## Ga4N2PAs (P3m1)
HSE06 results
theoretical E_gap: 0.0 eV

## BaRu2S4O2 (C2)
HSE06 results
remark: doubtful
theoretical E_gap: 0.5 eV